{"formula": "Ta5Mn4Fe", "sg": "P4/mmm, no. 123", "case": "(1 1 0) surface plane, 6.4 Å thin film", "xc": "HISS", "remark": "doubtful: the cells may be in different spin or electronic states, so their differences needn't come from the stated change", "vacuum work function [eV]": 4.54}
{"formula": "Co2PtTe6", "sg": "P-31m, no. 162", "case": "(10-10) surface plane, 11.6 Å thin film", "xc": "HSE06", "vacuum work function [eV]": 5.03}
{"formula": "NbW2Mo4", "sg": "I4mm, no. 107", "case": "(1 1 0) surface plane, 11.1 Å thin film", "xc": "PBEsol", "vacuum work function [eV]": 4.61}
{"formula": "IrIn", "sg": "C2/m, no. 12", "case": "(1 0 0) surface plane, 17.4 Å thin film", "xc": "r²SCAN", "remark": "doubtful: the cells may differ in a second way, such as a distortion that only some of them made, so their differences needn't come from the stated change", "vacuum work function [eV]": 4.57}
{"formula": "BaAu2GaAl", "sg": "I-4m2, no. 119", "case": "(1 0 0) surface plane, 8.9 Å thin film", "xc": "HSE06", "vacuum work function [eV]": 3.33}
{"formula": "GaAl2PAs2", "sg": "Immm, no. 71", "case": "(1 0 0) surface plane, 7.2 Å thin film", "xc": "HSE06", "remark": "doubtful: this k-mesh is coarse for a metal", "vacuum work function [eV]": 5.14}
{"formula": "CoNi3", "sg": "Imm2", "case": "(100) surface, 4.9 Å film", "xc": "HSE06", "remark": "doubtful: the run may have ended in a false, metastable or unconverged electronic or spin state", "vacuum work function [eV]": 4.17}
{"formula": "HfCoAl2", "sg": "Cmcm, no. 63", "case": "(0 0 1) surface plane, 16.5 Å thin film", "xc": "HISS", "vacuum work function [eV]": 4.00}
{"formula": "Rh2Au3Zn4", "sg": "P-3m1", "case": "(10-10) surface, 11.1 Å film", "xc": "r2SCAN+SOC", "vacuum work function [eV]": 4.70}
{"formula": "Rh2Co5", "sg": "R-3m", "case": "(11-20) surface, 6.4 Å film", "xc": "PBEsol", "vacuum work function [eV]": 4.56}
{"formula": "VPd2", "sg": "Immm, no. 71", "case": "(1 0 0) surface plane, 9.4 Å thin film", "xc": "HSE06", "vacuum work function [eV]": 4.23}
{"formula": "MnCo3Ga2", "sg": "Cmmm", "case": "(010) surface, 17.8 Å film", "xc": "r²SCAN", "remark": "doubtful", "vacuum work function [eV]": 4.75}
{"formula": "NiIn2", "sg": "Fddd, no. 70", "case": "(0 1 0) surface plane, 9.4 Å thin film", "xc": "BEEF-vdW", "vacuum work function [eV]": 4.28}
{"formula": "Pt2Cu5Ge", "sg": "Pbam, no. 55", "case": "(1 0 0) surface plane, 10.5 Å thin film", "xc": "PBEsol", "vacuum work function [eV]": 4.74}
{"formula": "SrMg4", "sg": "I4/m, no. 87", "case": "(1 1 0) surface plane, 20.3 Å thin film", "xc": "r²SCAN", "vacuum work function [eV]": 3.77}
{"formula": "LaTaSi3", "sg": "P63/mmc, no. 194", "case": "(11-20) surface plane, 6.2 Å thin film", "xc": "r²SCAN", "vacuum work function [eV]": 4.53}